First-principles data

a single Ge adatom on W(100)
functional: transition-state theory on RPBE with r2SCAN+rVV10's prefactor
remark: the same calculation in r2SCAN+rVV10 missed its lab check on barriers
hopping rate per path in the second easiest direction at 25 °C: 2.9e-15 s⁻¹
hopping rate per path in the second easiest direction at 100 °C: 8.7e-10 s⁻¹
hopping rate per path in the second easiest direction at 250 °C: 0.0015 s⁻¹
hopping rate per path in the second easiest direction at 400 °C: 4.3 s⁻¹

single Si atom adsorbed on Cu(110)
functional: transition-state theory on PBEsol with r2SCAN+rVV10's prefactor
remark: the same calculation in r2SCAN+rVV10 missed its lab check on barriers
hopping rate per path in the second easiest direction at 25 °C: 9.4e-16 s⁻¹
hopping rate per path in the second easiest direction at 100 °C: 3.5e-10 s⁻¹
hopping rate per path in the second easiest direction at 250 °C: 0.00078 s⁻¹
hopping rate per path in the second easiest direction at 400 °C: 2.6 s⁻¹